Simulation summary

formula & case & theory & remark & result \\
\hline
reaction Ru(CH2CHCHCH2)(PhEt)* → Ru(CH2CHCHCH)(PhEt)* + H* on Ru(0001) precovered with 7.5 NH per nm² & 1.59 nm² cell, PhEt: ethylbenzene & harmonic transition-state theory on RPBE//rev-vdW-DF2 & may be too fast, as any rise to the separated fragments isn't counted; the reactant is unbound in this method, so this means little & log10 of the forward rate constant in s⁻¹ (200 °C) 9.9; log10 of the forward rate constant in s⁻¹ (300 °C) 10.5; log10 of the forward rate constant in s⁻¹ (400 °C) 11.0 \\
detachment of acac from SiH in SiHOC(CH$_3$)(CHC(CH$_3$)(O))* on Mo(110), with both fragments remaining adsorbed & acac: acetylacetonate & harmonic transition-state theory on rev-vdW-DF2 & this method missed its lab check on barriers & log10 of the forward rate constant in s⁻¹ (200 °C) 12.6; log10 of the forward rate constant in s⁻¹ (300 °C) 12.6; log10 of the forward rate constant in s⁻¹ (400 °C) 12.7; log10 of the backward rate constant in s⁻¹ (300 °C, per site at unit coverages) 5.4 \\
breakup of surface-bound CH$_3$CH$_2$CH into surface-bound CH$_3$CH$_2$C and H fragments on (021)-oriented, Si-terminated C49 TiSi$_2$ (crystal axes chosen so that a < c < b) & - & harmonic transition-state theory on RPBE//rev-vdW-DF2 & - & log10 of the forward rate constant in s⁻¹ (200 °C) 5.7; log10 of the forward rate constant in s⁻¹ (300 °C) 7.0; log10 of the forward rate constant in s⁻¹ (400 °C) 7.9; log10 of the backward rate constant in s⁻¹ (300 °C, per site at unit coverages) 4.5 \\
splitting of Si(CH$_3$)$_2$(CHCH$_2$)* into co-products Si(CH$_3$)$_2$* and CH$_2$CH* on the (111) face of copper & - & harmonic transition-state theory on r2SCAN+rVV10//rev-vdW-DF2 & the same calculation in rev-vdW-DF2 missed its lab check on barriers & log10 of the forward rate constant in s⁻¹ (200 °C) 4.3; log10 of the forward rate constant in s⁻¹ (300 °C) 5.8; log10 of the forward rate constant in s⁻¹ (400 °C) 7.0; log10 of the backward rate constant in s⁻¹ (300 °C, per site at unit coverages) 11.8 \\